{"formula": "otherwise clean silicon(001) with the 2×1 reconstruction", "case": "reaction SnCl3* → SnCl2* + Cl* (decomposition of an adsorbed fragment; the group's Cl moves to a surface Si atom that is three or more bonds from its site, and its Sn atom bonds to a surface Si atom that is three or more bonds from its site) at neighbouring atoms of two dimers in one row (Si-SnCl3 and Si-Cl), periodic cell with a 2.36 nm² cross section", "xc": "r2SCAN+rVV10", "remark": "the surface rearranged as it relaxed; so low a frequency is only rough", "lower bound on the transition state's imaginary frequency [cm-1]": 33}
{"formula": "Ge(100)(2×1) with two H atoms per dimer (one on each Ge)", "case": "etch step (*Ge)2(*GeH)Ge(OH) + H2O(g) → (*Ge)2Ge(OH)2 + *GeH2 (H2O breaking the Ge-Ge dimer bond), periodic slab with a lateral area of 1.28 nm²", "xc": "r2SCAN+rVV10", "remark": "so low a frequency is only rough", "lower bound on the transition state's imaginary frequency [cm-1]": 130}
{"formula": "low-cristobalite SiO2(101) carrying 4.9 single (Q³) SiOH groups per 100 Å²", "case": "reaction O-BCl2* + H2O2 → O-BCl(OOH)* + HCl (co-reactant's ligand exchange; following O-H* + BCl3 → O-BCl2* + HCl; the grafted B is bonded to one O of the surface), periodic cell with a 1.63 nm² cross section", "xc": "r2SCAN+rVV10", "lower bound on the transition state's imaginary frequency [cm-1]": 224}